DFT results

With optB88-vdW//rev-vdW-DF2, we obtain for CH3N(CH3)CH2CH2N(CH2)CH2(ads) → CH3N(CH3)CH2CH2NCH2(ads) + CH2(ads) on mixed-terminated (Co/Si) CoSi2(110) (remark: the same calculation in rev-vdW-DF2 missed its lab check) an activation barrier from the adsorbed reactant of 0.57 eV.
With optB88-vdW//rev-vdW-DF2, we obtain for the reaction Ti(CH3)2Cp2* → Ti(CH3)2(Cp)* + (Cp)* on Si/Ti-terminated C54-TiSi2(131) (axes a < b < c) (remark: the same calculation in rev-vdW-DF2 missed its lab check; only an estimate, as no saddle converged) an activation barrier from the adsorbed reactant of 1.21 eV and an energy of the transition state relative to the gas-phase reactant of -0.73 eV.
With r2SCAN+rVV10//rev-vdW-DF2, we obtain for the reaction Cu(cyclo[CCHCHCHCH])* → Cu* + cyclo[CCHCHCHCH]* on Al/Cu-terminated η2-CuAl(001) (axes b < c < a) (remark: the same calculation in rev-vdW-DF2 missed its lab check) an activation barrier from the adsorbed reactant of 0.87 eV.
With RPBE//rev-vdW-DF2, we obtain for MoO2(ads) → MoO(ads) + O(ads) on Mo3Si(110) (Si termination, Si precoverage 14.8 nm⁻²) (periodic surface cell of 1.35 square nanometres) (remark: the surface itself rearranges; a ligand has nearly left the adsorbed molecule; the layer has a lower arrangement that the search missed; the saddle has no imaginary mode on a rigid slab; a lower path, on which other bonds change too, may exist; the barrier may be too low, as DFT didn't follow the whole path) an activation barrier from the adsorbed reactant of 0.28 eV.
With r2SCAN+rVV10//rev-vdW-DF2, we obtain for the reaction AlH3(N(CH3)3)* → AlH2(N(CH3)3)* + H* on Al-terminated γ-TiAl(110) precovered with 8.8 CH3 per nm² (periodic surface cell of 1.37 square nanometres) (remark: the same calculation in rev-vdW-DF2 missed its lab check on clean surfaces' barriers; the surface itself rearranges; the layer rearranges into a lower form than its reference; it may split as it lands; counts from the reactant's rearranged layer; the search may have missed a lower arrangement of the layer; may include a further rebuilding of the surface; the layer is metastable; the slab's lower magnetic state isn't used) an activation barrier from the adsorbed reactant of 0.84 eV.
Calculations on the reaction Ru(CH2CHCHCH2)(PhEt)* → Ru(cyclo[C(CH2CH2)CHCHCHCHCH])(CH2CHCHCH2)* + H* on Ru(10-15) precovered with 11.8 H per nm² (1.69 nm² cell, PhEt: ethylbenzene) with r2SCAN+rVV10//rev-vdW-DF2 (remark: the same calculation in rev-vdW-DF2 missed its lab check on clean surfaces' barriers; an adsorbate's ring lies on the surface, and has nearly left its metal) yield an activation barrier from the adsorbed reactant of 1.13 eV.
Calculations on SiCl4(ads) → SiCl3(ads) + Cl(ads) on NiSi2(111) (Si termination, Si precoverage 13.0 nm⁻²) (periodic surface cell of 1.15 square nanometres) with rev-vdW-DF2 (remark: this method missed its lab check on clean surfaces' barriers; the saddle is mainly another motion than the bond's breaking) yield an activation barrier from the adsorbed reactant of 0.48 eV, an energy of the transition state relative to the gas-phase reactant of 0.01 eV and an energy of the transition state less that on the clean surface, both relative to the gas of -0.20 eV.
Calculations on the reaction MoH2Cp2* → MoH2(cyclo[CCHCHCHCH])(Cp)* + H* on Si-terminated tetragonal MoSi2(112) precovered with 6.1 Cl per nm² (periodic surface cell of 1.65 square nanometres) with RPBE//rev-vdW-DF2 (remark: the surface itself rearranges; includes a transfer of charge that depends on the cell, and is probably overstated; the layer rearranges into a higher form than its reference, and a lower one may exist; the search may have missed a lower arrangement of the layer; may include a further rebuilding of the surface) yield an activation barrier from the adsorbed reactant of 4.05 eV.
Calculations on the reaction Co(tmeda)(C2H4)* → Co(tmeda)* + C2H4* on Co(0001) (tmeda: tetramethylethylenediamine) with optB88-vdW//rev-vdW-DF2 (remark: the same calculation in rev-vdW-DF2 missed its lab check) yield an activation barrier from the adsorbed reactant of 0.03 eV.
With r2SCAN+rVV10//rev-vdW-DF2, we obtain for the reaction SiH2I2* → SiHI2* + H* on Si-terminated NbSi2(10-12) precovered with 7.8 CH3 per nm² (periodic surface cell of 1.53 square nanometres) (remark: the same calculation in rev-vdW-DF2 missed its lab check on clean surfaces' barriers; the surface itself rearranges; an adsorbed state may be short-lived; it may split as it lands; the layer rearranges into a higher form than its reference, and a lower one may exist; may include a further rebuilding of the surface) an activation barrier from the adsorbed reactant of 1.19 eV.
With rev-vdW-DF2, we obtain for SiH3OCH(CH3)2* dissociation to SiH2OCH(CH3)2* + H* on the Ti5Si3(0001) surface exposing both Si and Ti (remark: this method missed its lab check; the program warned about an electronic state; the saddle has no imaginary mode on a rigid slab; the barrier may be too low, as DFT didn't follow the whole path; it probably has a faster way to split; the saddle is mainly another motion than the bond's breaking) an activation barrier from the adsorbed reactant of 0.33 eV.
Calculations on loss of one Br atom from adsorbed MoOBr to the surface, forming MoO* and Br*, on Si-terminated Mo5Si3(110) with rev-vdW-DF2 (remark: this method missed its lab check; the barrier may be too low, as DFT didn't follow the whole path) yield an activation barrier from the adsorbed reactant of 1.19 eV.
Calculations on CH2CHCHC* → CHCHCHC* + H* on Al/Cu-terminated θ-CuAl2(101) with optB88-vdW//rev-vdW-DF2 (remark: the same calculation in rev-vdW-DF2 missed its lab check; the surface itself rearranges) yield an activation barrier from the adsorbed reactant of 1.05 eV.
Calculations on the reaction Ru(C6H6)(chd)* → Ru(chd)* + C6H6* on Al-terminated RuAl(100) precovered with 14.9 Al per nm² (1.61 nm² cell, chd: 1,3-cyclohexadiene) with r2SCAN+rVV10//rev-vdW-DF2 (remark: the same calculation in rev-vdW-DF2 missed its lab check on clean surfaces' barriers; the barrier may be too high, as the path starts above the reactants' lowest state; the layer is metastable; DFT didn't follow the whole path) yield an activation barrier from the adsorbed reactant of 1.64 eV and an energy of the transition state relative to the gas-phase reactant of 0.82 eV.
With r2SCAN+rVV10//rev-vdW-DF2, we obtain for the reaction Ir(MeCp)(chd)* → Ir(cyclo[CH2CHCHCHCHCH])(MeCp)* + H* on Ir(111) precovered with 5.6 CO per nm² (1.61 nm² cell, chd: 1,3-cyclohexadiene) (remark: the same calculation in rev-vdW-DF2 missed its lab check on clean surfaces' barriers; includes a transfer of charge that depends on the cell, and is probably overstated) an activation barrier from the adsorbed reactant of 0.06 eV.
With rev-vdW-DF2, we obtain for BH2OC(CH3)(CHC(CH3)(O))(ads) → BHOC(CH3)(CHC(CH3)(O))(ads) + H(ads) on Mo(110) (remark: this method missed its lab check; a lower, chelated state may have been missed) an activation barrier from the adsorbed reactant of 0.35 eV.
With optB88-vdW//rev-vdW-DF2, we obtain for loss of the last ligand from Al(N(CH3)3)* to form Al* and N(CH3)3* on Pt(111) (remark: the same calculation in rev-vdW-DF2 missed its lab check) an activation barrier from the adsorbed reactant of 1.43 eV.
Calculations on the reaction Rh(acac)(cod)* → Rh(cyclo[CH2CH2CHCHCH2CHCHCH])(acac)* + H* on Rh(211) precovered with 4.5 Si per nm² (1.78 nm² cell, acac: acetylacetonate, cod: 1,5-cyclooctadiene) with RPBE//rev-vdW-DF2 yield an activation barrier from the adsorbed reactant of 1.65 eV and an energy of the transition state relative to the gas-phase reactant of 1.45 eV.
Calculations on the reaction SiH2I2* → SiH2I* + I* on Si-terminated IrSi(011) (axes b < a < c) precovered with 4.4 PF3 per nm² (periodic surface cell of 1.57 square nanometres) with RPBE//rev-vdW-DF2 (remark: the reactant is unbound in this method, so this means little) yield an activation barrier from the adsorbed reactant of 2.59 eV.
With r2SCAN+rVV10//rev-vdW-DF2, we obtain for HCO* ⟶ CO* + H* on the Si-terminated ZrSi2(021) surface (c < a < b) (remark: the same calculation in rev-vdW-DF2 missed its lab check) an activation barrier from the adsorbed reactant of 1.09 eV.
With r2SCAN+rVV10//rev-vdW-DF2, we obtain for the reaction Al(CH3)* → Al* + CH3* on Al/Rh-terminated RhAl(110) precovered with 5.9 Al(CH3) per nm² (1.01 nm² cell) (remark: the same calculation in rev-vdW-DF2 missed its lab check on clean surfaces' barriers; the barrier may be too high, as the path starts above the reactants' lowest state; the saddle has no imaginary mode on a rigid slab) an activation barrier from the adsorbed reactant of 2.11 eV and an energy of the transition state less that on the clean surface, both relative to the gas of 1.38 eV.
With optB88-vdW//rev-vdW-DF2, we obtain for the reaction AlH(acac)* → Al(acac)* + H* on Al-terminated Ni2Al3(10-11) (acac: acetylacetonate) (remark: the same calculation in rev-vdW-DF2 missed its lab check; an earlier saddle may be higher) an activation barrier from the adsorbed reactant of 0.60 eV.
With rev-vdW-DF2, we obtain for the reaction SiH3N(CH3)2* → SiH2N(CH3)2* + H* on Co/Si-terminated CoSi(100) precovered with 3.2 Me-amd per nm² (1.56 nm² cell, Me-amd: N,N'-dimethylacetamidinate) (remark: this method missed its lab check on clean surfaces' barriers; it may split as it lands; the layer has a lower arrangement that the search missed) an activation barrier from the adsorbed reactant of 0.18 eV.
With rev-vdW-DF2, we obtain for the reaction Al(N(CH3)2)3Cl* → Al(N(CH3)2)2Cl* + N(CH3)2* on Al-terminated D023-ZrAl3(110) (remark: this method missed its lab check) an activation barrier from the adsorbed reactant of 0.34 eV.
With rev-vdW-DF2, we obtain for CH3N(C)CH2CHCH2(a) → CH3N(C)CH2CCH2(a) + H(a) on the Ni(111) facet (remark: this method missed its lab check) an activation barrier from the adsorbed reactant of 0.68 eV.
With optB88-vdW//rev-vdW-DF2, we obtain for the reaction Ti(N(CH3)2)2Cl2* → Ti(N(CH3)2)2Cl* + Cl* on Al-terminated Al3Ti(110) precovered with 2.9 CH3CH(CH2)CH3 per nm² (periodic surface cell of 1.4 square nanometres) (remark: the same calculation in rev-vdW-DF2 missed its lab check on clean surfaces' barriers; the layer rearranges into a higher form than its reference, and a lower one may exist; the barrier may be too high, as the path starts above the reactants' lowest state; the search may have missed a lower arrangement of the layer) an activation barrier from the adsorbed reactant of 0.68 eV.
With optB88-vdW//rev-vdW-DF2, we obtain for the reaction Hf(NH2)CpCl3* → HfCp(NH)Cl3* + H* on Hf/N-terminated HfN(100) (remark: the same calculation in rev-vdW-DF2 missed its lab check) an activation barrier from the adsorbed reactant of 1.07 eV.
Calculations on loss of one Cl atom from adsorbed Al(CH3)3Cl to the surface, forming Al(CH3)3* and Cl*, on Al-terminated NiAl(100) with optB88-vdW//rev-vdW-DF2 (remark: the same calculation in rev-vdW-DF2 missed its lab check; a bond is so stretched that an adsorbate may be little more than its pieces) yield an activation barrier from the adsorbed reactant of 0.00 eV.
Calculations on the reaction Al(CH3)2Cl* → Al(CH3)Cl* + CH3* on Al/Sc-terminated Al3Sc(111) precovered with 2.5 (MeCp) per nm² (periodic surface cell of 2.03 square nanometres) with RPBE//rev-vdW-DF2 (remark: the surface itself rearranges; the layer rearranges into a higher form than its reference, and a lower one may exist; may include a further rebuilding of the surface; the reactant is unbound in this method, so this means little) yield an activation barrier from the adsorbed reactant of 0.62 eV.
Calculations on the reaction SiCl4* → SiCl3* + Cl* on Si-terminated TaSi2(10-12) precovered with 3.9 N(CH3)2 per nm² (periodic surface cell of 1.53 square nanometres) with rev-vdW-DF2 (remark: this method missed its lab check on clean surfaces' barriers; the barrier may be too low, as DFT didn't follow the whole path) yield an activation barrier from the adsorbed reactant of 1.16 eV and an energy of the transition state relative to the gas-phase reactant of 0.78 eV.
With r2SCAN+rVV10//rev-vdW-DF2, we obtain for the reaction AlH3(N(CH3)3)* → AlH2(N(CH3)3)* + H* on Al-terminated Al3Ta(110) precovered with 8.6 CH3O per nm² (periodic surface cell of 1.4 square nanometres) (remark: the same calculation in rev-vdW-DF2 missed its lab check on clean surfaces' barriers; an adsorbed state may be short-lived; it may split as it lands; the layer has a lower arrangement that the search missed; the surface itself rearranges; the layer rearranges into a higher form than its reference, and a lower one may exist; only an estimate, as no saddle converged) an activation barrier from the adsorbed reactant of 0.43 eV.
Calculations on the reaction HF* → F* + H* on Si-terminated PtSi(011) (axes b < a < c) precovered with 5.7 F per nm² (periodic surface cell of 1.58 square nanometres) with RPBE//rev-vdW-DF2 (remark: the surface itself rearranges; the layer rearranges into a lower form than its reference; counts from the reactant's rearranged layer; the top may be too high, as its layer is in a higher form than the reactant's) yield an activation barrier from the adsorbed reactant of 1.31 eV.